Q: What does PBEsol give for the surface step with line direction [0001] on the (10-10) plane of cobalt [P63/mmc, No. 194] (unreconstructed, terrace ending in a close pair of planes, one layer high, from the vicinal (4-1-30) surface with terraces 8.6 Å wide, second lowest-energy edge termination in PBEsol, whose least coordinated atom is Co with 5 neighbours) (remark: the same calculation in r2SCAN+rVV10 missed its lab check)?
A: The E_step per period along the step is 1111 meV and the E_step per unit length is 280.6 meV/Å.

Task: estimate the r2SCAN+rVV10 on rescaled PBEsol geometries result for the close-packed A-type step (square microfacet) on the N-terminated (111) surface of titanium nitride [Fm-3m, No. 225] (unreconstructed, one layer high, from the vicinal (223) surface with terraces 12.0 Å wide, lowest-energy edge termination in PBEsol at midway chemical potentials, whose least coordinated atom is N with 3 neighbours, with 0.33 fewer N atoms per period than the crystal and its terraces would have) (remark: this method missed its lab check; a single point with large forces left, so relaxing it would change the energy; the unreconstructed terrace may be unstable against steps).
Answer: formation energy per step period at the chemical potential of elemental nitrogen -6 meV